Calculated properties

gas-phase ion-pair formation e⁻ + Mo(NtBu)(OH) → Mo(NtBu)⁺ + OH⁻ + e⁻ by r²SCAN-D4//ωB97X-D3(BJ) (remark: not checked against measurements) => thermochemical threshold at 0 K 9.31 eV
single hydrogen atom at an oxygen vacancy site in amorphous In-Sn-Zn oxide, cation ratio In:Sn:Zn = 3:1:2, total charge -1, r(H–In)₁ = 1.95 Å, r(H–In)₂ = 1.99 Å, r(H···O) = 2.65 Å to the nearest O by DFT-r2SCAN (remark: a learned potential made the glass; this method's wavenumbers just missed their lab check) => largest harmonic wavenumber of the hydrogen vibrations 1262 cm⁻¹, net Bader charge of H -0.50 e
free-standing β-Ga₂O₃ (001) slab (C2/m phase) with 6 cation layers, Miller indices referred to a 12.2 × 3.0 × 5.8 Å cell, 2×1 surface cell, 2 NH₃ adsorbed per 37 Å² cell on each surface by one-shot HSE06 on r²SCAN+rVV10 orbitals and geometries (remark: not checked against measurements; sensitive to the arrangement of H; the k-mesh can miss a band edge) => bulk-based electron affinity of the surface with the higher vacuum level 3.26 eV, electron affinity χ of the lower-E_vac face, referenced to the bulk conduction band minimum 2.82 eV
amorphous SiO2 with 4.1 OH per nm², etch step (*O)3Si(OH) + HF(g) + NH3(g) → (*O)3SiF + H2O(g) + NH3(g) (HF replacing OH, with NH3 as the proton's relay), at a site where one Si atom starts bonded to O at 1.59, O at 1.61, O at 1.64, O at 1.65 Å, 1.45 nm² cell by ωB97M-V//r²SCAN+rVV10 (remark: r2SCAN+rVV10 missed its lab check on barriers; one patch of a glass that a learned potential made; one site of one small amorphous model; the saddle covers only part of the step; the surface is metastable, as it has a lower form) => E(TS) − E(adsorbed state) 1.02 eV, TS energy relative to separated reactants -0.59 eV, transition-state energy relative to the adsorbed products 0.89 eV, effective activation energy Ea,eff (largest uphill climb from any state to a later one, desorption included) 1.28 eV
gaseous Rh(CO)(PF3), name: carbonyl(trifluorophosphine)rhodium by ωB97M-V//ωB97X-D3(BJ) (remark: spin-contaminated) => weight of the vertical-ionisation hole orbital outside the span of the occupied free-atom shells 7 %, RMS radius of the orbital vacated by vertical ionization 1.7 angstrom
gas-phase reaction V(OiPr)4 + H2O → V(OH)(OiPr)3 + iPrOH by transition-state theory on r²SCAN-D4//PBE0-D3(BJ) (remark: not checked against measurements; the saddle lies below the separated products; the barrier from the reactants' complex may be much higher) => log10 k_eff (s⁻¹) per molecule at 100 Pa co-reactant pressure and 200 °C 0.8, log10 k_eff (s⁻¹) per molecule at 100 Pa co-reactant pressure and 300 °C 1.0, log10 k_eff (s⁻¹) per molecule at 100 Pa co-reactant pressure and 400 °C 1.2
cubic MgO (magnesium oxide) (Fm3̄m), PKA on the Mg sublattice, primary knock-on atom with 6 bonds to O, given 35.7 eV of kinetic energy roughly 3° from [110], 43° from head-on with a bonded neighbor, aimed 0.1 Å wide of the Mg atom 3.0 Å ahead, one 184-atom simulation at 0 K by r²SCAN molecular dynamics => primary knock-on atom (PKA) kinetic energy Ek at a simulation time of 34.86 fs 0.21 eV, primary knock-on atom (PKA) kinetic energy Ek at a simulation time of 52.02 fs 0.11 eV
p(2×2)-O/Ir(111) (0.25 ML, fcc hollow), O atom (bonded to C; one of 6 alike) of intact adsorbed dicobalt hexacarbonyl tert-butylacetylene, surface concentration Γ = 0.98 nm⁻² by r²SCAN ΔSCF on r²SCAN+rVV10 geometries (remark: its lab check passed, but had no case like this; at best metastable, as a reacted form is lower; a charge-transfer final state, so the main line may lie higher) => binding energy of the O 1s photoemission line (zero at the Fermi level, calibrated using one measured line) 533.25 eV
Mo at the bcc W Σ5 (210)[001] symmetric tilt GB, most favorable segregation site, 1 solute per 0.90 nm² by DFT-r2SCAN => r_min(Mo–W) measured from the solute 2.50 angstrom, Q_Bader(Mo solute) 0.07 e, Mo solute Voronoi volume 16.7 Å³
electron-induced dipolar dissociation of gaseous HfHF₃ into F⁻ and HfHF₂⁺ by PBE0-D3(BJ)//ωB97X-D3(BJ) (remark: not checked against measurements) => thermochemical threshold at 0 K 11.45 eV
cubic Si (silicon) (Fd3̄m), nitrogen replacing silicon at the Frank partial dislocation bordering an inserted extra plane, Burgers vector 1/3⟨111⟩, line along ⟨110⟩, fault plane (111), core structure: 5/7 ring, with every atom fourfold, one defect per 15.4 Å of line by DFT-r2SCAN (remark: not checked against measurements) => ε(+1/0) − E_VBM in the bulk 0.14 eV, ε(0/-1) − E_VBM in the bulk 0.68 eV
a-In₂O₃, In atom (bonded to 4 O and 1 H; to 4 O without the defect; 1.99 Å from the defect) at interstitial H (charge -1; as H on metal; nearest metals In at 1.8 Å, In at 2.0 Å, In at 2.8 Å, In at 3.2 Å and In at 3.3 Å) by DFT-r2SCAN (remark: not checked against measurements; a learned potential made the glass; usually not the lowest form at this charge; without the cell's charged background, about 0.2 eV higher per unit of positive charge; with the core hole its sign may differ) => initial-state In 1s core-level shift (CLS) from the mean In binding energy in the defect-free film 0.25 eV, initial-state indium 1s core-electron binding energy minus that of the same atom without the defect -0.11 eV
interstitial O in amorphous In-Zn oxide (In:Zn = 1:1), at a site where it rests at charge 0 as a peroxide ion, with O bonded to Zn at 2.01 Å, Zn at 2.09 Å, In at 2.22 Å, and O bonded to In at 2.15 Å, In at 2.46 Å by HISS (remark: a learned potential made the glass; not checked against measurements, and a related check on crystals missed; one site in one model) => (0/2−) defect level below the bottom of the conduction band 1.21 eV, (0/2−) defect level above the top of the valence band 1.67 eV
a-GaZnO (Ga:Zn = 1:2), H atom (neighbours Zn at 1.74 Å (which has 4 O), Zn at 1.83 Å (4 O), Zn at 1.87 Å (4 O); nearest O at 2.28 and 2.35 Å) at interstitial H (charge 0; as H on metal; nearest metals Zn at 1.7 Å, Zn at 1.8 Å, Zn at 1.9 Å, Zn at 2.8 Å and Zn at 3.5 Å) by DFT-r2SCAN (remark: a learned potential made the glass; the structure isn't a minimum in HSE06; this form is never the stable one in HSE06) => ¹H Fermi contact hyperfine coupling 582 MHz, ¹H hyperfine coupling tensor principal component (smallest in magnitude) 581 MHz, principal value of A(¹H) with the second-largest magnitude 582 MHz, largest-magnitude principal value of the ¹H hyperfine tensor 584 MHz
a-InZnO (In:Zn = 1:3), O atom (neighbours Zn at 1.95 Å (which has 4 O), Zn at 1.97 Å (4 O), Zn at 1.98 Å (4 O), Zn at 2.00 Å (5 O); 2.35 Å from the defect) at interstitial H (charge 0; as H on metal; nearest metals Zn at 1.7 Å, Zn at 1.8 Å, Zn at 2.8 Å, Zn at 2.9 Å and In at 2.9 Å) by HSE06 on r²SCAN geometries (remark: a learned potential made the glass; the structure isn't a minimum in HSE06; this form is never the stable one in HSE06) => ¹⁷O Fermi contact term -34.5 MHz, principal ¹⁷O hyperfine coupling constant of smallest magnitude -7.0 MHz, intermediate-magnitude principal value of the ¹⁷O hyperfine tensor -7.1 MHz, ¹⁷O HFC tensor principal value of greatest magnitude -89.5 MHz
Lu-doped wurtzite GaN with Lu on 16.7% of cation sites, single-domain (0001) epitaxial film, -1% biaxial strain, alloy modeled by one Ga₄₀Lu₈N₄₈ SQS by r²SCAN+rVV10 => electronic (clamped-ion) part of the piezoelectric coefficient e33 -0.90 C/m2, internal-strain contribution to the piezoelectric constant e33 1.93 C/m2, C33 at fixed internal atomic coordinates 414 GPa
a-InGaZnO₄, O atom (bonded to 2 In and 2 Ga; 2.80 Å from the defect) at an O vacancy holding one H (charge -1; as H on metal; the missing O was bonded to 2 Ga and 1 Zn; nearest metals In at 2.0 Å, In at 2.1 Å, In at 2.4 Å, Ga at 2.8 Å and Ga at 3.5 Å) by DFT-r2SCAN (remark: not checked against measurements; a learned potential made the glass; it may ionize in a larger cell; metals trap two of the electrons, and in HSE06 such forms are almost never as stable as charge +1; without the cell's charged background, about 0.2 eV higher per unit of positive charge; with the core hole its sign may differ) => initial-state O 1s core-level shift (CLS) from the mean O binding energy in the defect-free film 0.41 eV, initial-state oxygen 1s core-electron binding energy minus that of the same atom without the defect 0.18 eV
the reaction Al(CH3)* → Al* + CH3* on Ru(10-15) by RPBE//rev-vdW-DF2 (remark: this method puts whole depositions too far uphill) => ΔE_rxn (species adsorbed separately) -0.11 eV
an isolated pair of neutral Rb atoms, lowest electronic state found, relative to the separate atoms by scalar-relativistic ωB97M-V (remark: not checked against measurements) => two-body interaction energy at 1.3 Å separation 72.60 eV, two-body interaction energy at 1.4 Å separation 52.08 eV, two-body interaction energy at 1.5 Å separation 37.70 eV, two-body interaction energy at 1.6 Å separation 27.44 eV, two-body interaction energy at 1.8 Å separation 14.60 eV, two-body interaction energy at 2 Å separation 7.738 eV
C2_ads → 2 C_ads on CoAl(110) (Al/Co-term.) by optB88-vdW//rev-vdW-DF2 (remark: the same calculation in rev-vdW-DF2 missed its lab check; the program warned about an electronic state; the saddle has no imaginary mode on a rigid slab; the surface itself rearranges) => activation energy from the adsorbed reactant 1.28 eV
a-InZnO (In:Zn = 1:2), O atom (bonded to 4 Zn; 3.82 Å from the defect) at interstitial H (charge -1; as a hydroxyl; nearest metals Zn at 2.3 Å, Zn at 2.6 Å, Zn at 2.6 Å, Zn at 2.6 Å and Zn at 2.7 Å) by DFT-r2SCAN (remark: not checked against measurements; a learned potential made the glass; it may ionize in a larger cell; metals trap two of the electrons, and in HSE06 such forms are almost never as stable as charge +1; without the cell's charged background, about 0.2 eV higher per unit of positive charge; with the core hole its sign may differ) => initial-state O 1s core-level shift (CLS) from the mean O binding energy in the defect-free film 0.29 eV, initial-state oxygen 1s core-electron binding energy minus that of the same atom without the defect 0.17 eV
isolated system of one neutral iron atom and one neutral iridium atom, lowest-energy state found, classical scattering from the repulsive branch, as a function of c.m. collision energy by scalar-relativistic MP2 (remark: not checked against measurements; far from CCSD(T), as second order isn't enough) => MTCS at 100 eV 3.97 Å²
hydroxyl-terminated α-Al₂O₃(0001) (bridging OH, 15.3 nm⁻²), ordered monolayer of the aminosilane C14H16F17NSi (O-H* + R-SiMe2(NMe2) → O-SiMe2R* + HNMe2, R = 1H,1H,2H,2H-perfluorodecyl), molecular coverage 2.56 nm⁻², 2 per periodic cell by rev-vdW-DF2 (remark: this kind of calculation missed its lab check) => monolayer thickness d between the uppermost atoms of the uncoated substrate and of the molecules, neglecting H 12.4 angstrom
gas-phase reaction SeF2 + H2O → SeF(OH) + HF by CCSD(T)//PBE0-D3(BJ) (remark: not checked against measurements; the barrier from the reactants' complex may be much higher) => ΔH‡ (298 K), one step, relative to separated reactants 111.8 kJ mol⁻¹